Computed values

Compound & Space group & System & Method & Result \\
\hline
calcium sulphate & I4$_1$/a & - & r2SCAN & net magnetization 0.00 μ_B/atom \\
Ag3As2 & P2/m & no spin & r²SCAN+rVV10 & mass density 8.25 g/cm3; cohesive energy E$_c$ 3.08 eV/atom; DOS at the Fermi level 0.194 per eV per atom \\
MgGeBi$_2$ & P2/m & - & r²SCAN+rVV10 & formation enthalpy 0.02 eV/atom \\
BiScO$_4$ & P2/c & - & HSE06 & calculated lowest direct bandgap 2.61 eV \\
BeTiN$_2$ & P3m1 & - & HSE06 & calculated lowest direct bandgap 3.02 eV \\
AgHg$_2$InTe$_4$ & Pmn2$_1$ & - & r²SCAN+rVV10 & average volume per atom 34.1 A^3/atom \\
CaMn$_4$Al$_6$Si$_2$ & Immm & - & r2SCAN & formation enthalpy -0.29 eV/atom \\
ZrNbFe4 & F-43m & (331) surface & r²SCAN+rVV10 & surface energy σ 2.91 J/m2 \\
LiScAuAl & F$\bar{4}$3m & - & r2SCAN & mass density 6.99 g/cm3; cohesive energy E$_c$ 3.85 eV/atom \\
Ac$_2$Si$_3$O$_9$ & I23 & - & HSE06 & calculated lowest direct bandgap 3.09 eV \\
Mn$_3$Te$_2$Cl$_4$ & P2$_1$/c & (100) slab & r²SCAN+rVV10 & surface energy σ 0.22 J/m2 \\
RbN & P4/nmm & - & r2SCAN & formation enthalpy -0.13 eV/atom \\
K$_4$NaBi$_{11}$Fe$_{12}$O$_{38}$ & F$\bar{4}$3m & - & HSE06+D3 & calculated lowest direct bandgap 2.69 eV; mass density 6.62 g/cm3; energy relative to competing phases 105 meV/atom \\
Zr$_2$AuIn$_2$ & I4/mmm & - & r2SCAN & average volume per atom 21.6 A^3/atom \\
NiCuAuSe & Pm & - & r²SCAN+rVV10 & mass density 10.99 g/cm3; energy relative to competing phases 118 meV/atom; cohesive energy E$_c$ 3.98 eV/atom; DOS at the Fermi level 0.39 per eV per atom \\
Y$_2$ScFe$_6$Os$_3$B$_6$ & R$\bar{3}$m & - & r2SCAN & mass density 9.22 g/cm3; energy relative to competing phases 96 meV/atom; cohesive energy E$_c$ 6.00 eV/atom; DOS at the Fermi level 0.44 per eV per atom \\